Calculated properties

r²SCAN gives TaVMoRu (#99) (+1.5% biaxial strain in the (100) plane) a lattice constant c of 6.320 Å, a density of 11.59 g/cm³, a mean distance to the nearest neighbour of 2.680 Å, a shortest distance from V to its first shell of neighbours of 2.640 Å, a longest distance from V to its first shell of neighbours of 2.715 Å and a strain normal to the (100) plane of -0.926 %.

rVV10 predicts that YScGeO5 (#15) has a hole mass (harmonic mean over directions) of 1.079 m_e.

rSCAN gives wurtzite ZnO (P63mc) (+2.25% shear strain between [0001] and [1-100]) an energy relative to the unstrained cell of 0.747 meV/atom and a shear stress of 0.877 GPa.

r²SCAN gives B2 PdAl (Pm-3m) (+2.25% shear strain between [110] and [001]) a density of states within about 0.2 eV of the Fermi level of 0.298 states/eV per atom, a mean Fermi velocity of 10.99 10⁵ m/s, an energy relative to the unstrained cell of 2.132 meV/atom and a shear stress of 2.176 GPa.

PBEsol+SOC predicts that rhombohedral LaFeO3 (#167) (at 7.5 GPa) has a density of states within about 0.2 eV of the Fermi level of 0.608 states/eV per atom, a largest spin moment on one atom of 2.803 μB and a largest orbital moment on one atom, in size of 0.062 μB. When LaFeO3 (Pnma) at ambient pressure is measured, the ordered moment is 4.6 μB (for Fe).

WC predicts that PbGeO4 (#14) has a shear modulus (Hill average) of 76.21 GPa, a Young's modulus (Hill average) of 199.5 GPa, a highest zone-centre vibration of the computed cell of 674.1 cm⁻¹, a Poisson's ratio (Hill average) of 0.309, a longitudinal speed of sound in a polycrystal of 5.653 km/s and a transverse speed of sound in a polycrystal of 2.974 km/s.

rVV10 predicts that LuSbI6 (C2) (+2% biaxial strain in the (001) plane) (remark: without LO-TO splitting) has a highest zone-center phonon of 147 cm-1.

WC gives Hf3AgAu2Zn6 (#71) a density of states within about 0.4 eV of the Fermi level of 0.419 states/eV per atom.